ZnMgGe2O6 [No. 146] was studied in GGA-PBEsol (remark: doubtful), where its orientationally averaged effective hole mass (harmonic average) equals 2.422 m_e. Within GGA-PBE, In3Sc2YN6 [No. 12] (remark: doubtful) is found to have an orientationally averaged effective hole mass (harmonic average) of 0.674 m_e. Within DFT-LDA, Cs2LiSbI6 [Fm-3m] (remark: doubtful) is found to have an orientationally averaged effective hole mass (harmonic average) of 0.776 m_e. ordered AlSb0.75P0.25 [No. 215] (uniaxially strained by +3% along [111], zero transverse strain) was studied in GLLB-SC, where its orientationally averaged effective hole mass (harmonic average) equals 0.236 m_e. HfSnSe4 [P-3m1] was studied in PBE+D3(BJ) (remark: doubtful: the gap is so narrow that the bands may be inverted), where its orientationally averaged effective hole mass (harmonic average) equals 0.509 m_e. ordered PbS0.5Se0.5 [No. 129] was studied in TASK, where its orientationally averaged effective hole mass (harmonic average) equals 0.171 m_e. GeSi2 [No. 156] (-1% strain applied along the [0001] axis) was studied in GGA-PBEsol, where its orientationally averaged effective hole mass (harmonic average) equals 0.186 m_e, its E_strain equals 1.134 meV per atom and its σ (uniaxial, tension positive) equals -1.702 GPa. ZrSi2N4 [R3m] was studied in r²SCAN (remark: doubtful), where its orientationally averaged effective hole mass (harmonic average) equals 0.954 m_e. Within GGA-PBEsol, ordered Cd0.75Zn0.25S [No. 6] (-1% isotropic strain within the (001) plane) is found to have an orientationally averaged effective hole mass (harmonic average) of 0.316 m_e, an E_strain of 1.877 meV per atom and a mean in-plane stress (negative in compression) of -1.106 GPa. SnCaNCl [No. 160] was studied in GGA-PBEsol, where its orientationally averaged effective hole mass (harmonic average) equals 0.803 m_e. Nb2LiNaO6 [No. 146] was studied in mBJ, where its orientationally averaged effective hole mass (harmonic average) equals 3.342 m_e. Within r²SCAN, LaYAl2O6 [R32] (+1.2% uniaxial strain along [11-20]) (remark: doubtful: the cells may differ in a second way, such as a distortion that only some of them made, so their differences needn't come from the stated change) is found to have an orientationally averaged effective hole mass (harmonic average) of 1.078 m_e and an E_strain of 0.871 meV per atom. GaAlSc2Cd2O8 [No. 6] (at the lattice parameters of Mg2Sc2AlGaO8) was studied in GGA-PBEsol (remark: doubtful), where its orientationally averaged effective hole mass (harmonic average) equals 2.551 m_e. ordered Mg0.4Zn0.6O [No. 160] was studied in DFT-LDA, where its orientationally averaged effective hole mass (harmonic average) equals 0.766 m_e. yttrium orthoniobate [No. 115] was studied in GGA-PBE, where its orientationally averaged effective hole mass (harmonic average) equals 1.409 m_e. ZrSc2MgO6 [No. 14] was studied in GGA-PBE, where its orientationally averaged effective hole mass (harmonic average) equals 1.023 m_e.